First-principles data

Within r2SCAN, rhombohedral SnInRhBa (R3m) is found to have a ρph(300 K) in the ab plane of 41.69 μΩ-cm, a 300 K lattice-scattering resistivity along c of 104.3 μΩ-cm, an electron-phonon coupling constant λ of 0.730 and an electron mean free path at 300 K of 4.009 nm.

Within r2SCAN, tetragonal GaCu2CaGe (I4mm) is found to have a ρph(300 K) in the ab plane of 19.98 μΩ-cm, a 300 K lattice-scattering resistivity along c of 12.73 μΩ-cm, an electron-phonon coupling constant λ of 0.545 and an electron mean free path at 300 K of 6.968 nm.

Within r2SCAN, SrPt2B2C (I4/mmm) is found to have a ρph(300 K) in the ab plane of 17.26 μΩ-cm, a 300 K lattice-scattering resistivity along c of 13.83 μΩ-cm, an electron-phonon coupling constant λ of 0.237 and an electron mean free path at 300 K of 19.22 nm.

Within r2SCAN, fluorite-type CoSi2 (Fm-3m) (-3% uniaxial strain along [111]) is found to have a ρph(300 K) in the ab plane of 9.140 μΩ-cm, a 300 K lattice-scattering resistivity along c of 9.062 μΩ-cm, an electron-phonon coupling constant λ of 0.401 and an electron mean free path at 300 K of 10.84 nm. In the lab, unstrained CoSi2 (Fm-3m) shows a resistivity of 15 μΩ cm (single crystal, 298 K, high residual resistivity from defects). In the lab, unstrained CoSi2 (fluorite, Fm-3m) shows a resistivity of 15 μΩ cm (298 K, approximate).

Within r2SCAN, Sc2HfAlC (P4/mmm) is found to have a ρph(300 K) in the ab plane of 25.35 μΩ-cm, a 300 K lattice-scattering resistivity along c of 20.37 μΩ-cm, an electron-phonon coupling constant λ of 0.204 and an electron mean free path at 300 K of 9.135 nm.

Within r2SCAN, W3Ta2C5 (P-6m2) is found to have a ρph(300 K) in the ab plane of 22.59 μΩ-cm, a 300 K lattice-scattering resistivity along c of 155.7 μΩ-cm, an electron-phonon coupling constant λ of 0.512 and an electron mean free path at 300 K of 4.308 nm.

Within PBEsol, tetragonal RuMo2Nb3 (P4/mmm) (lattice parameters set to V3Mo2Ru values) is found to have a ρph(300 K) in the ab plane of 6.842 μΩ-cm, a 300 K lattice-scattering resistivity along c of 10.83 μΩ-cm, an electron-phonon coupling constant λ of 0.382 and an electron mean free path at 300 K of 11.73 nm.

hexagonal Al3Ni2La (P6/mmm) was studied in r2SCAN, where its ρph(300 K) in the ab plane equals 30.57 μΩ-cm, its 300 K lattice-scattering resistivity along c equals 19.82 μΩ-cm, its electron-phonon coupling constant λ equals 0.571 and its electron mean free path at 300 K equals 5.329 nm.